{"compound": "P-doped 2H-WS2 (P63/mmc) with 2.08% of S sites substituted (7.7×10²⁰ cm⁻³)", "system": "layered bulk, neutral dopants in a periodic supercell, undoped r2SCAN+rVV10 lattice parameters, without SOC", "method": "r2SCAN on r2SCAN+rVV10 geometries", "remark": "the same calculation in HSE06 missed its lab check", "optical effective mass along c of the undoped host in the rigid-band approximation at the same hole concentration [m_0]": 0.957, "optical mass m*_opt normal to c (undoped host, rigid bands, same hole concentration) [m_0]": 0.728}
{"compound": "OH-terminated amorphous HfO2 (6.7 OH nm⁻²)", "system": "Cl atom (bonded to B, and to Hf of the surface) of intact adsorbed BCl3, at a coverage of 0.84/nm²", "method": "r2SCAN ΔSCF on r2SCAN+rVV10 geometries", "remark": "its lab check passed, but had no case like this; one small patch, and a learned potential made the glass; a bond of the surface opens", "Cl 2p3/2 binding energy (referenced to the vacuum level of the adsorbate-free surface, calibrated to one measured line) [eV]": 203.57}
{"compound": "rutile magnesium fluoride", "space_group": "P4_2/mnm, No. 136", "system": "Ge-on-Mg substitution (Ge_Mg)", "method": "r2SCAN", "Bader charge of the Ge atom in charge state +2 [e]": 2.84, "Bader charge of the Ge atom in charge state 0 [e]": 1.59, "Bader charge of the Ge atom in charge state -1 [e]": 0.90}
{"compound": "lone Au atom on a substrate-free pristine GaSe single layer", "method": "r2SCAN+rVV10", "remark": "not checked against measurements; may not be converged; a trap on the path costs more to leave", "cross-layer diffusion barrier starting at the landing site [eV]": 0.86}
{"compound": "molybdenum", "space_group": "Im-3m, No. 229", "system": "Ar interstitial migration, at the highest-energy saddle point for 3D diffusion, Ar coordinated by 5 Mo", "method": "r2SCAN", "shortest Ar-Mo interatomic distance [Å]": 2.19, "Ar offset from the nearest ideal Mo position [Å]": 1.60, "site-to-site distance d for the Ar jump [Å]": 1.12}
{"compound": "gaseous Mo(NtBu)Br⁺", "system": "triplet, cation of: bromo(tert-butylimido)molybdenum", "method": "r2SCAN-D4//ωB97X-D3(BJ)", "remark": "the singlet is spin-contaminated, so the true gap is probably about twice this", "ΔE_elec(singlet − triplet) [eV]": 0.26}
{"compound": "Al(CH3)3F* → Al(CH3)2F* + CH3* on Rh(111)", "method": "r2SCAN+rVV10//rev-vdW-DF2", "remark": "the same calculation in rev-vdW-DF2 missed its lab check; a bond is so stretched that an adsorbate may be little more than its pieces; a pose with a barely broken bond is lower; the path may not begin at the reactant's pose; DFT didn't follow the whole path; the slab's lower magnetic state isn't used", "Ea from the adsorbed reactant [eV]": 0.00}
{"compound": "gas-phase reaction SbCl2(OSiMe3) → SbCl2 + OSiMe3", "method": "a collision-limit estimate on ωB97M-V//PBE0-D3(BJ)", "remark": "not checked against measurements", "common logarithm of an upper bound on the high-pressure-limit rate constant in s⁻¹ at 200 °C": -21.6, "common logarithm of an upper bound on the high-pressure-limit rate constant in s⁻¹ at 300 °C": -14.4, "common logarithm of an upper bound on the high-pressure-limit rate constant in s⁻¹ at 400 °C": -9.3}
{"compound": "Lu2NiSn6", "space_group": "Cmmm", "system": "r2SCAN structure, axes a < c < b", "method": "LAK", "specific Sharvin conductance, (001) plane [×10¹⁵ S/m²]": 0.438, "specific Sharvin conductance, (100) plane [×10¹⁵ S/m²]": 0.494, "specific Sharvin conductance, (010) plane [×10¹⁵ S/m²]": 0.223, "specific Sharvin conductance, (110) plane [×10¹⁵ S/m²]": 0.488, "specific Sharvin conductance, (101) plane [×10¹⁵ S/m²]": 0.449, "specific Sharvin conductance, (011) plane [×10¹⁵ S/m²]": 0.433}
{"compound": "zinc-blende GaAs", "space_group": "F-43m", "system": "Re on Ga's site, neutral, 1e20 defects/cm³", "method": "r2SCAN + T-matrix and Boltzmann transport", "remark": "this method missed its lab check", "lattice thermal conductivity at room temperature with a boundary scattering length of 20 nm [W/(m·K)]": 6.22, "lattice thermal conductivity at room temperature with a boundary scattering length of 100 nm [W/(m·K)]": 12.8, "lattice thermal conductivity at room temperature with a boundary scattering length of 1000 nm [W/(m·K)]": 21.9}
{"compound": "2H-tungsten disulfide", "space_group": "P6_3/mmc, No. 194", "system": "Ba-on-W substitution (Ba_W)", "method": "r2SCAN+rVV10", "shortest Ba–S bond length, q = +1 [Å]": 2.62, "Ba dopant offset from the lattice site at q = +1 [Å]": 0.99}
{"compound": "gas-phase dissociative ionization e⁻ + MoF5(NHtBu) → MoF4(NHtBu) + F⁺ + 2 e⁻", "method": "PBE0-D3(BJ)//ωB97X-D3(BJ)", "remark": "not checked against measurements", "minimum energy thermochemically required for the reaction at 0 K [eV]": 20.56}
{"compound": "P6_3mc BeO", "system": "stress-free, single domain", "method": "r2SCAN+rVV10", "remark": "not checked against measurements", "C11 [GPa]": 465, "C12 [GPa]": 128, "C13 [GPa]": 88, "C33 [GPa]": 506, "C44 [GPa]": 149}
{"compound": "amorphous Ga2O3", "system": "O atom (bonded to 4 Ga; 3.06 Å from the defect) at an O vacancy (charge 0; the missing O was bonded to 3 Ga; nearest metals Ga at 1.5 Å, Ga at 1.6 Å, Ga at 2.5 Å, Ga at 3.3 Å and Ga at 3.3 Å)", "method": "r2SCAN", "remark": "such values missed their lab check; a learned potential made the glass", "¹⁷O quadrupolar coupling constant C_Q [MHz]": -2.90, "quadrupolar asymmetry parameter ηQ": 0.53}
{"compound": "gas-phase dissociation HfCp(NH2)⁺ → HfCp + NH2⁺", "method": "ωB97M-V//ωB97X-D3(BJ)", "remark": "not checked against measurements", "dissociation energy D_0 [eV]": 9.62}
{"compound": "amorphous Al2O3 surface with an OH density of 7.2 nm⁻²", "system": "isopropanol adsorbed, 1.11 nm² periodic slab model", "method": "r2SCAN+rVV10", "remark": "not checked against measurements; one patch of a glass that a learned potential made; the slab has a lower form", "molecular adsorption energy, E(surface + molecule) − E(surface) − E(molecule) [eV]": -1.24}
{"compound": "initially unpassivated, dimerized germanium (100) in the buckled p(2×2) structure, after adsorbing 0.8 oxygen atoms per nm²", "system": "reaction H2O(g) → O(surface) + H2(g), in-plane supercell area: 1.28 nm2", "method": "r2SCAN+rVV10", "remark": "this method missed its lab check on metals; a rebuilt layer, which a real surface needn't reach", "cumulative average reaction energy up to this coverage, starting from zero [eV]": -0.01}
{"compound": "amorphous SiO2 surface with an OH density of 4.1 nm⁻²", "system": "reaction O-H* + Ru(EtCp)2 → O-Ru(EtCp)* + EtCpH (Ru(EtCp)2 = bis(ethylcyclopentadienyl)ruthenium) at a full inhibitor layer of butyl(dimethylamino)dimethylsilane (bound by SiMe2(nBu)(NMe2) + H* → SiC6H15* + C2H7N; 2.1 per nm²), less one molecule per cell,, cell footprint 1.45 nm², gas pressure set to 10 Pa", "method": "transition-state theory on optB88-vdW//r2SCAN+rVV10", "remark": "not checked against measurements; an unconfirmed saddle; one patch of a glass that a learned potential made; the separated products may be too high; the slab has a lower form; with estimated vibrations", "log10 of the net turnover frequency in s⁻¹ at 150 °C, neglecting competing reactions": -17.2, "log10 of the net turnover frequency in s⁻¹ at 250 °C, neglecting competing reactions": -13.0, "log10 of the net turnover frequency in s⁻¹ at 350 °C, neglecting competing reactions": -10.7}
{"compound": "low-density a-InGaZnO4 (ρ = 5.53 g/cm³)", "system": "O atom (bonded to 3 In and 1 Zn; 2.80 Å from the defect) at interstitial H (charge -1; as H on metal; nearest metals Zn at 1.6 Å, Zn at 1.7 Å, Zn at 2.9 Å, Zn at 3.1 Å and In at 3.3 Å)", "method": "r2SCAN", "remark": "not checked against measurements; a learned potential made the glass; usually not the lowest form at this charge; without the cell's charged background, about 0.2 eV higher per unit of positive charge; with the core hole its sign may differ", "initial-state O 1s core-level binding energy shift relative to the O average in the defect-free film [eV]": -0.27, "initial-state ΔBE(O 1s) vs. the same atom without the defect [eV]": -0.18}
{"compound": "amorphous multicomponent oxide with In, Ga and Zn cations in a mole ratio of 5:1:3", "system": "O atom (bonded to 4 In at 2.14 to 2.26 Å), defect-free, melt-quenched sample 2", "method": "LAK on r2SCAN geometries", "remark": "such values missed their lab check; a learned potential made the glass", "¹⁷O quadrupolar coupling constant C_Q [MHz]": -2.50}
{"compound": "La/Ta co-doped tetragonal HfO2 (P42/nmc) with 6.25% La and 6.25% Ta on the cation sites", "system": "zero external stress, random alloy modelled by one Hf28La2Ta2O64 SQS", "method": "r2SCAN+rVV10", "remark": "not checked against measurements; the tetragonal cell is distorted, and is tetragonal only on average", "smallest of the three pseudocubic lattice parameters [Å]": 5.100, "bpc (apc ≤ bpc ≤ cpc) [Å]": 5.108, "longest edge of the pseudocubic cell [Å]": 5.193}
{"compound": "ScF3(100) (5-fold-coordinated site)", "system": "reaction Sc* + 3 F* + Si(CH3)3(OCH3)(g) → Sc vacancy + ScF2(OCH3)(g) + SiF(CH3)3(g) at a top Sc atom (originally bonded to 5 F), in-plane supercell area: 1.62 nm2", "method": "rev-vdW-DF2//r2SCAN+rVV10", "remark": "r2SCAN+rVV10 missed its lab check on which materials etch; the vacancy's form may be peculiar to r2SCAN+rVV10", "ΔE_rxn per atom removed (overall reaction) [eV]": 5.01}
{"compound": "the reaction TiF4* + SiI3* → TiF3* + SiFI3* on Si-terminated C49-TiSi2(021) (axes a < c < b)", "method": "RPBE//rev-vdW-DF2", "remark": "the surface itself rearranges; an adsorbate has partly split; further bonds break past the saddle", "activation energy Ea (reference: reactants adsorbed separately) [eV]": 0.44}
{"compound": "amorphous ternary oxide containing indium and zinc in a mole ratio of 2 to 1", "system": "O atom (bonded to 3 In and 1 Zn; to 4 In without the defect; 2.97 Å from the defect) at interstitial H (charge -1; as H on metal; nearest metals Zn at 1.7 Å, In at 1.8 Å, Zn at 3.0 Å, In at 3.2 Å and In at 3.3 Å)", "method": "LAK on r2SCAN geometries", "remark": "such values missed their lab check; a learned potential made the glass; usually not the lowest form at this charge; the sign means little, as η is near 1", "¹⁷O quadrupolar coupling constant C_Q [MHz]": -1.58}
{"compound": "the midpoint of the slip by 1/6[11-2] on (111) in a random fcc Al0.667Zn0.333 alloy", "system": "without segregation", "method": "r2SCAN", "remark": "rough", "excess volume of the fault per unit area [Å]": 0.09}
{"compound": "the reaction HCO* → CH* + O* on Si-terminated tetragonal MoSi2(112)", "method": "optB88-vdW//rev-vdW-DF2", "remark": "not checked against measurements; the surface itself rearranges", "ΔE_rxn (species adsorbed separately) [eV]": -1.47}
{"compound": "α-tellurium dioxide", "system": "Sn-on-Te substitution (Sn_Te)", "method": "HSE06", "remark": "the host's gap may be too narrow", "(0/2-) level relative to the valence band maximum [eV]": 2.35, "(0/2-) level's depth below the conduction band minimum [eV]": 1.86}
{"compound": "F on O's site in amorphous In2O3", "system": "charge +1, as a fluoride ion, with F bonded to In at 2.19 Å, In at 2.30 Å, In at 2.31 Å", "method": "r2SCAN", "remark": "a learned potential made the glass", "highest harmonic wavenumber of the defect with the host atoms frozen [cm⁻¹]": 335, "net atomic charge of that F from Bader analysis [e]": -0.79}
{"compound": "gas-phase dissociative ionization e⁻ + SeH(NEtMe) → SeH⁺ + NEtMe + 2 e⁻", "method": "ωB97M-V//ωB97X-D3(BJ)", "remark": "not checked against measurements", "minimum energy thermochemically required for the reaction at 0 K [eV]": 11.73}
{"compound": "the gas-phase dissociative electron attachment e⁻ + PCl2(NEt2) → PCl(NEt2)⁻ + Cl", "method": "ωB97M-V//ωB97X-D3(BJ)", "remark": "not checked against measurements", "minimum energy thermochemically required for the reaction at 0 K [eV]": 2.30}
{"compound": "isolated Ti adatom on graphene", "method": "transition-state theory on r2SCAN+rVV10", "remark": "this method missed its lab check on barriers", "adatom hop rate per path along the easy diffusion direction at 25 °C [s⁻¹]": 4e+07, "adatom hop rate per path along the easy diffusion direction at 100 °C [s⁻¹]": 5.1e+08, "adatom hop rate per path along the easy diffusion direction at 250 °C [s⁻¹]": 9.4e+09, "adatom hop rate per path along the easy diffusion direction at 400 °C [s⁻¹]": 4.7e+10}
{"compound": "vapor-phase oxidative addition (OA) step W(CO)5 + SiH2Cl2 → W(SiH2Cl)Cl(CO)5", "method": "ωB97M-V//ωB97X-D3(BJ) (ωB97X-V for some structures)", "Eckart κ(T) for the highest transition state at T = 100 °C": 1, "Eckart κ(T) for the highest transition state at T = 200 °C": 1, "Eckart κ(T) for the highest transition state at T = 300 °C": 1, "Eckart κ(T) for the highest transition state at T = 400 °C": 1}